Simulation summary

HSE06 gives Co₃RhSc₂Sn₂ [Fmmm] a bulk modulus K of 106 GPa.

r²SCAN predicts that N₃Y₂Zr₂ [C2/m] has a bulk modulus K of 158 GPa.